DFT results

tetragonal In2NbTi5 [I4/mmm]; r2SCAN meta-GGA; number of electrons in occupied 3d states per Ti atom: 2.9; occupied Ti 3d band centre relative to E_F: -1.19 eV; number of electrons in occupied 4d states per Nb atom: 4.5; occupied Nb 4d band centre relative to E_F: -1.36 eV; number of electrons in occupied 5s states per In atom: 1.2; occupied In 5s band centre relative to E_F: -5.97 eV
orthorhombic Cs3ZnNO3I4 [Pnma]; r2SCAN+rVV10; number of electrons in occupied 5p states per I atom: 5.6; normalized first moment of the occupied I 5p projected density of states about the VBM: -0.94 eV; number of electrons in occupied 2p states per O atom: 4.5; normalized first moment of the occupied O 2p projected density of states about the VBM: -3.38 eV
Sc2Nb3Ge4 [P21/c]; r2SCAN meta-GGA; number of electrons in occupied 3d states per Sc atom: 1.9; occupied Sc 3d band centre relative to E_F: -1.84 eV; number of electrons in occupied 4d states per Nb atom: 4.4; occupied Nb 4d band centre relative to E_F: -2.24 eV; number of electrons in occupied 4s states per Ge atom: 1.3; occupied Ge 4s band centre relative to E_F: -9.16 eV
monoclinic ZrCu2Li2S4 [C2/m]; r2SCAN meta-GGA; number of electrons in occupied 3d states per Cu atom: 9.7; normalized first moment of the occupied Cu 3d projected density of states about the VBM: -2.38 eV; number of electrons in occupied 4d states per Zr atom: 2.7; number of electrons in occupied 3p states per S atom: 4.9; normalized first moment of the occupied S 3p projected density of states about the VBM: -3.69 eV
tetragonal Ta2La2SrN6 [I4/mmm]; r2SCAN meta-GGA; number of electrons in occupied 5d states per La atom: 1.3; normalized first moment of the occupied La 5d projected density of states about the VBM: -3.13 eV; number of electrons in occupied 4f states per La atom: 0.2; normalized first moment of the occupied La 4f projected density of states about the VBM: -2.29 eV; number of electrons in occupied 5d states per Ta atom: 2.7; normalized first moment of the occupied Ta 5d projected density of states about the VBM: -3.93 eV
FeCuZn2 [R-3m]; r2SCAN meta-GGA; number of electrons in occupied 3d states per Fe atom: 6.8; occupied Fe 3d band centre relative to E_F: -2.53 eV; number of electrons in occupied 3d states per Cu atom: 9.8; occupied Cu 3d band centre relative to E_F: -3.28 eV; number of electrons in occupied 3d states per Zn atom: 10; occupied Zn 3d band centre relative to E_F: -7.79 eV
La2MnAl3 [P63/mmc]; r2SCAN meta-GGA; number of electrons in occupied 3p states per Al atom: 2.2; occupied Al 3p band centre relative to E_F: -2.51 eV
Ni2PdSe2 [I4/mmm]; r2SCAN meta-GGA; number of electrons in occupied 3d states per Ni atom: 8.8; occupied Ni 3d band centre relative to E_F: -2.05 eV; number of electrons in occupied 4d states per Pd atom: 9.3; occupied Pd 4d band centre relative to E_F: -2.77 eV; number of electrons in occupied 4p states per Se atom: 4.5; occupied Se 4p band centre relative to E_F: -4.78 eV
tetragonal Zn2GeSiP4 [I-4]; r2SCAN meta-GGA; number of electrons in occupied 3p states per P atom: 4.1; normalized first moment of the occupied P 3p projected density of states about the VBM: -3.16 eV
Y2Co4AlGe3 [P-4m2]; r2SCAN meta-GGA; number of electrons in occupied 4d states per Y atom: 2.1; occupied Y 4d band centre relative to E_F: -2.67 eV; number of electrons in occupied 3d states per Co atom: 8.0; occupied Co 3d band centre relative to E_F: -1.79 eV; number of electrons in occupied 3p states per Al atom: 2.2; occupied Al 3p band centre relative to E_F: -3.61 eV
Ti4Nb3 [P21/m]; r2SCAN meta-GGA; number of electrons in occupied 3d states per Ti atom: 2.9; occupied Ti 3d band centre relative to E_F: -1.14 eV; number of electrons in occupied 4d states per Nb atom: 4.4; occupied Nb 4d band centre relative to E_F: -1.63 eV
tetragonal SnIr5Mg2B2 [P4/mbm]; r2SCAN meta-GGA; number of electrons in occupied 5d states per Ir atom: 8.1; occupied Ir 5d band centre relative to E_F: -3.43 eV; number of electrons in occupied 5s states per Sn atom: 1.3; occupied Sn 5s band centre relative to E_F: -9.33 eV; number of electrons in occupied 5p states per Sn atom: 2.9; occupied Sn 5p band centre relative to E_F: -4.98 eV